DFT results

compound  symmetry  case  method  remark  result
Pb2ZrTiO6  R3m  Bi on Zr's site  DD-RSH-CAM  this charge state isn't settled  r_min(Bi–O), charge state q = +1 2.03 Å; Bi displacement from the ideal lattice site, charge state +1 0.11 Å; r_min(Bi–O), charge state q = -1 2.17 Å; Bi displacement from the ideal lattice site, charge state -1 0.09 Å
vacant Si site near the interface between a pseudomorphic Si0.5Ge0.5 layer and its Si(001) substrate  -  4.8 Å into the Si from interface 1, Si coordination 4  DFT-HSE06  one site in one model  net spin moment, q = 0 0.00 Bohr magnetons; closest Si–Si distance across the vacancy at charge 0 2.95 Å
bare (100) face of TiN  -  C atom (bonded to 3 H and C; one of 4 alike) of intact adsorbed Si(OEt)4, adsorption density 0.86 nm⁻²  PBEsol ΔSCF on r²SCAN+rVV10 geometries  not checked against measurements; the hole is probably overscreened in this small cell  core-level C 1s binding-energy shift (relative to C bonded to 3 H and C in gaseous Si(OEt)4, after adding the adsorbate-free surface's work function) -1.50 eV
hydroxylated α-cristobalite SiO2(101) (single silanols, 4.9 OH/nm²)  -  reaction O-H* + ZrCp(NMe2)3 → O-Zr(NMe2)3* + CpH (first ligand exchange), slab area 1.63 nm² per cell  transition-state theory on HSE06-D3(BJ)//r²SCAN+rVV10  r2SCAN+rVV10 missed its lab check on barriers; a barrierless path may exist; a higher saddle may lie on the way  log10(k/s⁻¹) from the adsorbed state at 100 °C 2.1; log10(k/s⁻¹) from the adsorbed state at 200 °C 4.5; log10(k/s⁻¹) from the adsorbed state at 300 °C 6.1; log10(k/s⁻¹) from the adsorbed state at 400 °C 7.2
beta-silicon nitride  -  Nb_Si, charge -1, spin 1, about Cs symmetry, nucleus: Nb with 5 N at 1.96 to 2.60 Å, part of the defect and with the most spin  r²SCAN on HSE06 geometries  not checked against measurements  ⁹³Nb quadrupolar coupling constant (C_Q) 36.7 MHz
perovskite CaTiO3 with 4 Ca replaced by Nd and 4 Ti by Al in a supercell of 8 formula units  -  single SQS, zero stress, space group P1, pseudocubic axes with a ≤ b ≤ c  DFT (LDA)  not checked against measurements  unit cell parameter a 3.739 Å; unit-cell edge length b 3.753 Å; cell length c 3.759 Å; V/f.u. 52.74 Å^3
cubic silicon  Fd-3m, #227  Ag dopant on the Si lattice site at the Shockley partial with 30° between its line and Burgers vector, Burgers vector 1/6⟨112⟩, line along ⟨110⟩, glide plane (111), core structure: glide set, with its core atoms paired along the line, one defect per 15.4 Å of line  HSE06 on r²SCAN geometries  the same calculation in r2SCAN missed its lab check  segregation energy from the bulk (charge state 0) to the dislocation core (charge state -1), Fermi level at mid-gap, sign chosen so that positive means attraction 1.41 eV; dislocation binding energy of the defect with charge +1, positive if attractive 1.42 eV; dislocation binding energy of the defect with charge 0, positive if attractive 1.36 eV; dislocation binding energy of the defect with charge -1, positive if attractive 1.62 eV
otherwise uncovered silicon (001) surface with 2×1 periodicity  -  reaction F* + H* → HF(g) (recombinative desorption) at facing atoms of two dimer rows (Si-F and Ge-H), periodic surface cell, 2.36 nm²  RPBE//r²SCAN+rVV10  not checked against measurements; a bare dimer is flat rather than buckled in some state; a state with two lone dangling bonds may have a lower, spin-polarized form  reaction energy to the separated products 1.67 eV